Calculated properties

1. reaction 4 Al(C2H5)3(g) + 2 Ti(CH3)Cl3(g) → TiAl2(s) + 2 Al(C2H5)2Cl(g) + TiCl4(g) + 9 C2H2(g) + 14 H2(g): CCSD(T) with measured sublimation enthalpies and rev-vdW-DF2's formation energy of the solid reaction enthalpy at 298 K 22.04 eV
2. CH3F on Si(100)-(2×1) bearing an OH–H pair on every dimer in the same-side (non-alternating) arrangement along the row, adsorbed without dissociation, 0.85/nm²: ωB97M-V//r2SCAN+rVV10 (remark: not checked against measurements) adsorption energy (negative if bound) -0.33 eV
3. atomic O adsorbed on hydroxylated α-Al2O3(1-102), with 4.1 terminal OH and 4.1 bridging OH per nm², surface coverage 0.82 /nm²: ωB97M-V//r2SCAN+rVV10 (remark: not checked against measurements; a bond of the surface opens) adsorption energy (negative if bound) -2.42 eV, adsorption energy (against half a free O2 molecule) 0.25 eV
4. non-crystalline InGaZnO4 formed by cooling at 3 kelvin per picosecond, O atom (neighbours Ga at 1.88 Å (which has 4 O), Ga at 2.00 Å (5 O), In at 2.18 Å (5 O), In at 2.28 Å (5 O); 2.24 Å from the defect) at an O vacancy (charge 0; the missing O was bonded to 3 In; nearest metals In at 1.7 Å, In at 2.1 Å, In at 2.4 Å, Ga at 2.9 Å and Ga at 3.5 Å): r2SCAN ΔSCF (remark: not checked against measurements; a learned potential made the glass) core-level O 1s binding-energy shift (relative to its element's mean in the defect-free film) 0.58 eV
5. GaH2 + Br⁺ + 2e⁻ channel in the electron ionization of gas-phase GaH2Br: PBE0-D3(BJ)//ωB97X-D3(BJ) (remark: not checked against measurements) thermochemical threshold energy at 0 K 15.70 eV
6. tetragonal rutile SnO2, O interstitial (O_{i}), charge +1, spin 1/2, about C1 symmetry, nucleus: Sn with 6 O at 2.06 to 2.07 Å, 4.27 Å from the atom with the most spin: HSE (remark: the isotropic part lacks core polarization) isotropic ¹¹⁹Sn hyperfine coupling a 6.57 MHz, axial ¹¹⁹Sn hyperfine coupling b (A∥ = a + 2b) -0.32 MHz
7. amorphous In-Zn oxide (In:Zn = 1:2), O atom (bonded to 2 In and 2 Zn; 3.50 Å from the defect) at an O vacancy holding two H (charge +2; as one H on metal and a hydroxyl; the missing O was bonded to 2 In and 2 Zn; nearest metals Zn at 2.0 Å, In at 2.1 Å, In at 2.6 Å, Zn at 3.0 Å and Zn at 3.0 Å): r²SCAN (remark: such values missed their lab check; a learned potential made the glass) quadrupole coupling C_Q of ¹⁷O 6.29 MHz, field-gradient asymmetry η 0.48
8. gas-phase reaction Ni(CH2CHCH2)2 + HCOOH → Ni(CH2CHCH2)(HCOO) + CH3CHCH2: PBE0-D3(BJ)//ωB97X-D3(BJ) (remark: the same calculation in ωB97M-V missed its lab check on activation energies) activation enthalpy at 298 K (from separated reactants, singlet path) 26.2 kJ/mol
9. amorphous 3:1:2 indium-gallium-zinc oxide, metal with a share of the trapped electrons at an O vacancy holding one H (charge -1; with two electrons trapped on metals): LAK on r2SCAN geometries (remark: such values missed their lab check, which had only other elements; a learned potential made the glass; most sites may ionize in a larger cell; some sites include a lasting rearrangement of the glass; most sites are probably less stable than at charge +1) size of the quadrupole coupling C_Q of ¹¹⁵In (mean over the 4 sites where it's bonded to 5 O) 226 MHz
10. gaseous Ni(CO)2(thf), name: dicarbonyl(tetrahydrofuran)nickel: ωB97X-D3(BJ) Hirshfeld charge on the Ni atom -0.05 e, Hirshfeld charge on each carbonyl ligand -0.09 e, Hirshfeld charge on the tetrahydrofuran ligand 0.23 e
11. BaCuSb in P63/mmc: r²SCAN (remark: without dispersion, so weakly bound layers or chains may lie too far apart) lattice constant a 4.595 Å, lattice constant c 9.593 Å [measured: a = 4.614, c = 9.412 Å (BeZrSi type)]
12. splitting in aqueous solution, by the F⁻ anion with the NH4⁺ cation, of the Si–N bond in the Si(NH2)2F-NHSiH3 cluster used to model silicon nitride, associative route in 1 M pre-associated etchant with 3 extra explicit solvent waters: PBE0-D3(BJ)/SMD//B3LYP-D4 (remark: this method missed its lab check) Gibbs energy of the reactant complex relative to the separated reactants (25 °C) 14.8 kJ/mol, Gibbs energy of the first transition state relative to the separated reactants (Si-F forms, 25 °C) 35.0 kJ/mol, Gibbs energy of the first intermediate relative to the separated reactants (adduct, 25 °C) 6.8 kJ/mol, Gibbs energy of the second transition state relative to the separated reactants (H transfer, 25 °C) 26.0 kJ/mol, Gibbs energy of the second intermediate relative to the separated reactants (adduct, 25 °C) 22.4 kJ/mol, Gibbs energy of the third transition state relative to the separated reactants (Si-N breaks, 25 °C) 30.5 kJ/mol
13. the reaction AlH(CH3)2* → AlH(CH3)* + CH3* on Al-terminated γ-TiAl(110): harmonic transition-state theory on RPBE//rev-vdW-DF2 (remark: only an estimate, as no saddle converged) log10 of the forward rate constant in s⁻¹ (200 °C) 9.9, log10 of the forward rate constant in s⁻¹ (300 °C) 10.4, log10 of the forward rate constant in s⁻¹ (400 °C) 10.8, log10 of the backward rate constant in s⁻¹ (300 °C, per site at unit coverages) 8.2, log10 of the reaction probability per collision from the gas (300 °C) -0.6
14. 1H-WSe2 monolayer, free-standing, with two side-by-side Se vacancies in the upper Se plane and one Mn atom, at the saddle point for penetration through the sheet: r2SCAN+rVV10 deformation energy of the sheet 4.30 eV
15. pristine TiN(100), inhibitor layer of pyrrole (bound by pyrrole → C4H4N* + ½ H2), supercell area of 1.78 nm²: RPBE//r2SCAN+rVV10 (remark: r2SCAN+rVV10 missed its lab check on layers' densities and losses) saturation coverage (until sites run out or further molecules gain over 0.7 eV less than the first) 3.9 molecules per nm²
16. the gas-phase dissociative ionization e⁻ + GeH2Me2 → GeHMe2 + H⁺ + 2 e⁻: CCSD(T)//ωB97X-D3(BJ) (remark: not checked against measurements) thermochemical threshold energy at 0 K 17.25 eV